Calculated properties

## Mg5TeSe3S (R3m)
r2SCAN+rVV10 results
net spin moment: 0.0 μB per atom

## lead magnesium selenide (Pb2MgSe3) (Pnma, orthorhombic)
HSE06 results
calculated VBM–CBM gap: 2.2 eV

## scandium hafnium niobium carbide (Sc2Hf5Nb3C10) (P21/m, monoclinic)
r2SCAN results
shear modulus of elasticity: 194 GPa
E: 462 GPa

## W(N3)6 (P-3)
r2SCAN+rVV10 results
ΔHf: 0.6 eV per atom

## In11(CN2)3N9 (P31m, trigonal)
r2SCAN results
incompressibility: 97 GPa

## Ag31Cu(SO4)8Te8 (R3, rhombohedral), gap: HSE06, wavelength: 589, thickness: 500
r2SCAN with independent particles and HSE06's gap, at long wavelengths results
independent-particle refractive index in the long-wavelength limit: 2.40
zero-frequency birefringence at the independent-particle level: 0.000

## Cs3Bi7O9Te3 (P-3, trigonal)
DD-RSH-CAM with spin-orbit coupling results
calculated VBM–CBM gap: 2.3 eV

## PtHgCd intermetallic (P-62m, hexagonal)
r2SCAN results
incompressibility: 115 GPa